Simulation summary

B3 F3 O3 [R-3c, No. 167]
functional: r2SCAN+rVV10
calculated energy band gap: 7.75 eV

TlPb2InSe4 [Cmmm]
functional: DFT-r2SCAN
formation enthalpy: -0.65 eV atom⁻¹

strontium rhodium boride SrRh2B2 [I4/mmm, No. 139]
functional: DFT-PBEsol
ρ_calc: 6.71 g/cm³
signed distance to the hull of all other phases (positive above): 29 meV/atom
DOS at the Fermi level: 0.15 per eV per atom

CaSiN2 [P212121]
functional: DFT-r2SCAN
magnetization M: 0.00 μB/atom

Os2Al3 intermetallic [I4/mmm, No. 139]
functional: DFT-r2SCAN
calculated energy band gap: 0.00 eV

Tc3N [P-6m2]
functional: DFT-r2SCAN
line resistivity at 8 nm linewidth and 300 K (square cross-section, r2SCAN): 16.1 μΩ cm

indium niobium bromide InNbBr6 [P312, No. 149], (2-1-13) slab
functional: r2SCAN+rVV10
surface energy γ: 0.16 J/m²

Ba1 Hf1 Nb6 O21 Rb6 [R3, No. 146]
functional: DFT-r2SCAN
formation enthalpy: -2.84 eV atom⁻¹